Computed values

When the Ag₃₁CuS₁₆(120) surface (Amm2) is calculated with r2SCAN (remark: perhaps lowered by a distortion), the specific surface energy is 0.42 J/m2.

We ran r2SCAN+rVV10 on Ca₃GeSe₂S₂ (Cm) and found that its bulk modulus K is 51 GPa.

When thortveitite-type In₂Si₂O₇ is calculated with the study of doping limits (r2SCAN, against HSE06's band edges), the p-type dopability limit above the valence band edge is 1.40 eV and the n-type Fermi-level limit below E_C is -0.70 eV.

When CsNaSiAs₂ (Fddd) is calculated with r2SCAN, the bulk modulus K is 19 GPa.